DFT results

1. RuKO₃ in Pm3̄m: HSE isotropic Poisson ratio (VRH) 0.300, vL (polycrystal) 7.710 km/s, aggregate shear-wave velocity VS 4.119 km/s, θD^el 609.0 K
2. AlScCdSe₂Te₂ in C2: WC (remark: doubtful: it includes the strain energy of another functional's geometry) ΔHf -0.7 eV/atom
3. Si3C2Ge in Cm, +1.5% biaxial strain in the (001) plane: DFT-LDA theoretical band-gap energy 0.0 eV
4. B₇N₃P₃As in Imm2, [001] axis strained by +2.4%, remaining dimensions unchanged: GGA-PBEsol ΔE vs. the undeformed cell 6.990 meV/atom, uniaxial stress (+ tensile, − compressive) 10.26 GPa